Simulation summary

Q: What does r²SCAN give for AgScO2 in R-3m?
A: The V/N is 12.5 Å³ per atom.

Task: estimate the r2SCAN+U result for monoclinic ZnNi2GeO5 in C2.
Answer: V/N 10.1 Å³ per atom